Computed values

| Crystal | Space group | Functional | Result |
|---|---|---|---|
| Zn$_4$LaBa | Imm2, #44 | r²SCAN | magnitude of C$_Q$(La) 32.9 MHz; highest NQR transition frequency for La 6.58 MHz |
| In$_2$IrBa$_3$ | C2/c, #15 | r²SCAN | mean atoms-in-molecules (AIM) charge on Ba 1.11 e; mean atoms-in-molecules (AIM) charge on Ir -1.71 e; mean atoms-in-molecules (AIM) charge on In -0.80 e |
| LaScNpO6 | P-31c | r²SCAN | local magnetic moment on Np 1.01 μB; local magnetic moment on O -0.04 μB |
| Sr$_2$Mn$_2$CmO$_7$ | I4/mmm, #139 | HSE | computed band gap in one spin channel 3.77 eV |